Calculated properties

A carbon interstitial in monoclinic zirconium dioxide (total magnetic moment 1 μB for q = +3 and 0 μB for q = +2, metastable configuration at q = +3) was studied in DFT-r2SCAN (remark: one charge is never the lowest (negative U); the host also self-traps holes; from an extrapolated curve; such barriers missed their lab check, and real ones can be far lower), where its Marcus-theory energy barrier to hole capture, initial charge +2 equals 0.14 eV.

Within HISS, Sb on Hf's site in HfSiO4 (I41/amd) (net spin 0 μB at charge +1 and 1 μB at charge 0) (remark: one charge is never the lowest (negative U); such barriers missed their lab check, and real ones can be far lower) is found to have a non-radiative electron-capture barrier by Marcus theory, starting from charge state +1 of 1.22 eV, a height of the crossing point above the initial-state minimum in the configuration coordinate diagram, hole capture at q = 0 of 1.49 eV and a Marcus-theory energy barrier to hole capture, initial charge 0 of 1.07 eV.

Within DD-r2SCAN, a technetium atom occupying a titanium lattice site in rutile titanium dioxide (P42/mnm) (net magnetization 1 μB (q = +2), 2 μB (q = +1)) (remark: depends on the cell's size; such barriers missed their lab check, and real ones can be far lower) is found to have a non-radiative electron-capture barrier by Marcus theory, starting from charge state +2 of 0.41 eV.

An aluminum atom occupying a gallium lattice site neighboring a beryllium atom occupying a gallium lattice site in wurtzite gallium nitride (P63mc) (net magnetization 1 μB (q = 0), 0 μB (q = -1)) was studied in DFT-HSE06 (remark: from an extrapolated curve; such barriers missed their lab check, and real ones can be far lower), where its non-radiative electron-capture barrier by Marcus theory, starting from charge state 0 equals 0.71 eV, its height of the crossing point above the initial-state minimum in the configuration coordinate diagram, hole capture at q = -1 equals 0.09 eV and its Marcus-theory energy barrier to hole capture, initial charge -1 equals 0.09 eV.

A magnesium atom occupying a silicon lattice site neighboring antisite silicon on the nitrogen sublattice in beta-silicon nitride (nitrogen site having 3 silicon neighbours, mean distance 1.74 Å, excess of spin-up over spin-down worth 0 μB at charge -1 and 1 μB at charge -2, charge -1 relaxed to a metastable form) was studied in DFT-r2SCAN (remark: such barriers missed their lab check, and real ones can be far lower), where its non-radiative electron-capture barrier by Marcus theory, starting from charge state -1 equals 0.06 eV and its Marcus-theory energy barrier to hole capture, initial charge -2 equals 0.76 eV.

N on O's site in hexagonal La2O3 (P-3m1) (net spin 0 μB at charge +7 and 1 μB at charge +6, in a metastable form at charge +6) was studied in DFT-HSE06 (remark: it has rearranged away from the named sites; one charge is never the lowest (negative U); an unsure charge correction; the carrier changes its orbital on the way; such barriers missed their lab check, and real ones can be far lower), where its non-radiative electron-capture barrier by Marcus theory, starting from charge state +7 equals 0.03 eV.

A phosphorus atom occupying a silicon lattice site neighboring the silicon vacancy in quartz (silica) (P3221) (net magnetization 0 μB (q = -1), 1 μB (q = -2)) was studied in HISS (remark: a lower electronic state was found; one charge is never the lowest (negative U); other motions may carry the capture; one vibration describes it poorly; from an extrapolated curve; such barriers missed their lab check, and real ones can be far lower), where its Marcus-theory energy barrier to hole capture, initial charge -2 equals 0.11 eV.

Within HISS, a chlorine atom occupying a carbon lattice site neighboring a vanadium atom occupying a silicon lattice site in 4H-silicon carbide (on the quasi-cubic site of C and the quasi-cubic site of Si, net spin 2 μB at charge +2 and 3 μB at charge +1) (remark: the spin is unsure; other motions may carry the capture; the carrier moves to other atoms on the way, and a lower barrier may exist; such barriers missed their lab check, and real ones can be far lower) is found to have a non-radiative electron-capture barrier by Marcus theory, starting from charge state +2 of 0.10 eV.